Fe2CoB2 in P4/mbm | PBEsol (remark: without LO-TO splitting) | top optical phonon 712 cm⁻¹
Mg2SiO4 in P-3m1 | HSE12s | onset of strong absorption (10 per μm) 8.104 eV | reflectance at 589 nm 5.182 % | refractive index at 589 nm 1.589 | extinction coefficient at 589 nm 0.000 | refractive index at 193 nm 1.722 | extinction coefficient at 193 nm 0.000 [measured: Mg2SiO4 (forsterite): refractive index 1.67 (at 589 nm, single value for birefringent crystal)]
Ru2CuAl6 in C2/c | r2SCAN+D3(BJ) | density of states within about 0.4 eV of the Fermi level 0.444 states/eV per atom
ordered KBr0.5I0.5 in P4/mmm | PBEsol | density 3.024 g/cm³ | mean distance to the nearest neighbour 3.395 Å | lattice constant a 4.801 Å | lattice constant c 6.789 Å | mean distance from the K site to its 6 nearest neighbours 3.395 Å
orthorhombic RuB2 | r2SCAN | density of states within about 0.2 eV of the Fermi level 0.195 states/eV per atom
MnCu14Al in P4/mmm | r2SCAN | elastic constant C13 134.3 GPa | elastic constant C33 189.4 GPa | elastic constant C44 92.20 GPa | largest spin moment on one atom 4.061 μB | Poisson's ratio (Hill average) 0.333 | longitudinal speed of sound in a polycrystal 5.187 km/s
Zr2Rh4NiIr in Cmmm | MS0 (remark: doubtful: it includes the strain energy of another functional's geometry) | energy of formation -0.71 eV per atom
SnV2S5Te in P3m1 | r2SCAN+D3(BJ) | calculated band gap 0.00 eV
CdZn4Se3Te2 in Cm | PBEsol | volume 25.5 Å³ per atom
LaCoNb2O7Br in P4/mmm, +0.75% biaxial strain in the (001) plane | HSEsol | net moment 0.25 μB per atom
TaFeNi2 in P4/mmm | BEEF-vdW | net moment 0.21 μB per atom
MoNi7 in P-6m2 | HISS | calculated band gap 0.00 eV
Cs5AgO2Te in P4/mmm | r2SCAN | volume 39.5 Å³ per atom
V3MoN2 in P3m1 | r2SCAN+rVV10 | energy of formation -0.86 eV per atom
Fe2Pd4SeS3 in Cm | PBEsol | energy of formation -0.41 eV per atom
MoW2Se3Te3 in P3m1, at 1 GPa | r2SCAN+rVV10 | lattice constant a 3.413 Å | lattice constant c 20.28 Å | density 8.791 g/cm³ | mean distance to the nearest neighbour 2.627 Å | shortest distance from Te to its first shell of neighbours 2.719 Å | longest distance from Te to its first shell of neighbours 2.745 Å